At the r2SCAN+U+rVV10 level, CsFe₂GeI₈ (P1) shows an occupation n_4p per Ge atom of 1.9, an occupation n_5p per I atom of 5.4 and an occupied I 5p band centre relative to the VBM of -1.74 eV.

According to r2SCAN+U, alluaudite NaFe₃(PO₄)₃ has an occupation n_3d per Fe atom of 5.8, an occupied Fe 3d band centre relative to the VBM of -6.11 eV, an occupation n_3p per P atom of 1.0, an occupied P 3p band centre relative to the VBM of -6.79 eV, an occupation n_2p per O atom of 5.1 and an occupied O 2p band centre relative to the VBM of -4.56 eV.

At the r2SCAN+U level, wurtzite manganese(II) oxide shows an occupation n_3d per Mn atom of 5.2, an occupied Mn 3d band centre relative to the VBM of -2.49 eV, an occupation n_2p per O atom of 5.3 and an occupied O 2p band centre relative to the VBM of -3.79 eV.

According to DFT-r2SCAN, KNaRuF₆ (P3̄1c) has an occupation n_3p per K atom of 6.0, an occupied K 3p band centre relative to the VBM of -12.19 eV, an occupation n_4d per Ru atom of 5.6, an occupied Ru 4d band centre relative to the VBM of -4.14 eV, an occupation n_2p per F atom of 5.6 and an occupied F 2p band centre relative to the VBM of -4.76 eV.

At the DFT-r2SCAN level, K2Zn(SeO3)2 (R-3m) shows an occupation n_2p per O atom of 5.0 and an occupied O 2p band centre relative to the VBM of -2.34 eV.

At the r2SCAN+rVV10 level, SbSe (P3̄m1) shows an occupation n_5s per Sb atom of 1.9, a band center ε_5s − EF of occupied Sb states of -8.97 eV, an occupation n_5p per Sb atom of 2.7, an occupation n_4p per Se atom of 4.4 and a band center ε_4p − EF of occupied Se states of -3.43 eV.

At the DFT-r2SCAN level, Ba₂Pt₃CuSb₄ (P4̄m2) shows an occupation n_5s per Sb atom of 1.7, a band center ε_5s − EF of occupied Sb states of -9.66 eV, an occupation n_5p per Sb atom of 3.7 and a band center ε_5p − EF of occupied Sb states of -3.45 eV.

According to DFT-r2SCAN, PuPt₂GeH (Cmcm) has an occupation n_4s per Ge atom of 1.3, a band center ε_4s − EF of occupied Ge states of -9.64 eV, an occupation n_4p per Ge atom of 2.8, a band center ε_4p − EF of occupied Ge states of -4.25 eV, an occupation n_1s per H atom of 1.0 and a band center ε_1s − EF of occupied H states of -7.19 eV.

According to DFT-r2SCAN, LiFeP (P4/nmm) has an occupation n_3d per Fe atom of 6.8, a band center ε_3d − EF of occupied Fe states of -2.80 eV, an occupation n_3p per P atom of 4.2 and a band center ε_3p − EF of occupied P states of -3.91 eV.

At the DFT-r2SCAN level, Rh₄IrPd (P4/mmm) shows an occupation n_4d per Rh atom of 8.1, a band center ε_4d − EF of occupied Rh states of -3.06 eV, an occupation n_5d per Ir atom of 7.8, a band center ε_5d − EF of occupied Ir states of -3.75 eV, an occupation n_4d per Pd atom of 9.2 and a band center ε_4d − EF of occupied Pd states of -3.17 eV.

According to DFT-r2SCAN, Ti₃MoIn₂ (Cmmm) has an occupation n_5p per In atom of 2.5 and a band center ε_5p − EF of occupied In states of -3.00 eV.

At the DFT-r2SCAN level, ScMnSi₂ (Pbam) shows an occupation n_3d per Sc atom of 2.0, a band center ε_3d − EF of occupied Sc states of -2.17 eV, an occupation n_3d per Mn atom of 5.9, a band center ε_3d − EF of occupied Mn states of -2.28 eV, an occupation n_3p per Si atom of 3.0 and a band center ε_3p − EF of occupied Si states of -3.44 eV.

According to DFT-r2SCAN, Ir₄GeSi₃ (Pm) has an occupation n_5d per Ir atom of 8.1, a band center ε_5d − EF of occupied Ir states of -3.27 eV, an occupation n_4s per Ge atom of 1.4, a band center ε_4s − EF of occupied Ge states of -9.54 eV, an occupation n_4p per Ge atom of 2.7 and a band center ε_4p − EF of occupied Ge states of -4.48 eV.

According to DFT-r2SCAN, AgAsOS (P2₁) has an occupation n_4d per Ag atom of 9.8, an occupied Ag 4d band centre relative to the VBM of -3.36 eV, an occupation n_4s per As atom of 1.5, an occupied As 4s band centre relative to the VBM of -8.93 eV, an occupation n_4p per As atom of 1.9 and an occupied As 4p band centre relative to the VBM of -4.43 eV.

At the DFT-r2SCAN level, La2InSn9 (P4/mmm) shows an occupation n_5d per La atom of 2.4, a band center ε_5d − EF of occupied La states of -2.81 eV, an occupation n_4f per La atom of 0.2, a band center ε_4f − EF of occupied La states of -1.33 eV, an occupation n_5s per In atom of 1.5 and a band center ε_5s − EF of occupied In states of -4.20 eV.

At the DFT-r2SCAN level, TiZn15 (P-6m2) shows an occupation n_3d per Ti atom of 3.6, a band center ε_3d − EF of occupied Ti states of -1.50 eV, an occupation n_3d per Zn atom of 10 and a band center ε_3d − EF of occupied Zn states of -8.02 eV.